r2SCAN run on TiAl2 [Cmmm, #65], (100) slab, t_film = 5.9 Å finished: work function = 4.22 eV